Simulation summary

At the LDA level, Sn substituting for V in V (Im-3m) (1 in 32) shows an electronic DOS in a window of about ±0.4 eV centered on the Fermi energy of 1.497 states/eV per atom.
According to r2SCAN, Sc2Ni12P7 (P-6) has an electronic DOS in a window of about ±0.4 eV centered on the Fermi energy of 0.509 states/eV per atom.